orthorhombic Ag₂BaS₄V in I222; r2SCAN meta-GGA; density of states within about 0.4 eV of the Fermi level 0.264 states/eV per atom; spin polarisation near the Fermi level 90.35 %; largest spin moment on one atom 1.119 μB
hexagonal CaHfMg₁₄ in P6̄m2, neutral Mg vacancy defect (Vac_Mg) (next to 12 Mg), relative to the pure elements, supercell of 32 atoms; BLYP (remark: doubtful: it includes the strain energy of another functional's geometry); formation energy 0.40 eV
CaGe2O5 in Pbam, Ga substituting for Ge (5-fold site), 1 in 8; GGA-PBEsol; net spin moment of the cell 1 μB; largest spin moment on one atom 0.170 μB
CdSnWO6 in P42nm, (100) surface, 7.3 Å film; GAM; electron affinity 4.86 eV
monoclinic CdMg₃Se₆Zn₂ in Cm, P substitutional on Se (P_Se) (site 2 of 6), sublattice concentration 1/18; r2SCAN meta-GGA; net spin moment of the cell 1 μB; largest spin moment on one atom 0.352 μB
Zr4SO3H4Br4 in R3m; DFT-LDA (remark: doubtful: it includes the strain energy of another functional's geometry); energy of mixing from ZrSHBr and ZrOHBr in the R3m structure 13.62 meV/atom
trigonal F₆IrK₂ in P3̄m1, neutral F vacancy defect (Vac_F), relative to the pure elements, supercell of 27 atoms; GAM (remark: doubtful: it includes the strain energy of another functional's geometry); formation energy 3.49 eV
Zr3Ni4Si2 in P-62m, (10-10) surface, 16.3 Å film; r2SCAN meta-GGA; work function 3.79 eV
orthorhombic Si₃Ti₂V in Amm2, (0 1 0) facet, 5.6 Å thick layer; HSE06 hybrid DFT; work function 4.54 eV
trigonal C₂HfZr in P3̄m1, neutral C vacancy defect (Vac_C) (next to 6 Zr), relative to the pure elements, supercell of 36 atoms; r2SCAN+SOC (remark: doubtful: it includes the strain energy of another functional's geometry); formation energy 1.11 eV
monoclinic BBaCuSe₃ in C2/m; HSE06 hybrid DFT (remark: doubtful: it includes the strain energy of another functional's geometry); formation energy -0.87 eV/atom
orthorhombic LaNi₁₀Sr in Pmmm, Co substitutional on Ni (Co_Ni) (site 3 of 5), sublattice concentration 1/20; GGA-PBEsol; lattice constant a 3.890 Å; lattice constant b 4.955 Å; lattice constant c 8.570 Å; mean distance from the doped site to its 6 nearest neighbours 2.408 Å; change in volume per atom 0.136 %